PBEsol gives In2AgF3 (P-3m1) a formation energy from the elements of -1.3 eV/atom. MACE-MPA-0 (machine-learned potential) predicts that the barium lead hafnium oxide BaPbHf2O6 (P4/mmm, #123) (-4.5% biaxial strain in the (001) plane) has a strain-induced change in total energy of 75.53 meV/atom and a direction-averaged in-plane stress σ_ip (positive for tension) of -20.13 GPa. PBEsol+D3(BJ) predicts that Li6O2ClBr (P4/mmm) (remark: without LO-TO splitting) has a highest Γ-point phonon frequency of 622 cm-1. TPSS gives the potassium scandium tin oxide KScSn2O6 (Amm2, #38) an orientationally averaged effective hole mass (harmonic average) of 1.546 m0.